HSE06 gives the neutral W vacancy (V<sub>W</sub>) (site 2 of 2) in ZrW<sub>2</sub>O<sub>8</sub> (zirconium tungstate) (space group Pmn2<sub>1</sub>, orthorhombic) (supercell size: 44 atoms, reference: pure elements) an E<sub>f</sub> of 14.02 eV.
PBEsol gives neutral Ti on the Hf site (Ti<sub>Hf</sub>) (site 3 of 5) in ordered Hf<sub>0.625</sub>Ti<sub>0.375</sub>C (space group P1, triclinic) (supercell size: 48 atoms, reference: pure elements) an E<sub>f</sub> of 0.33 eV.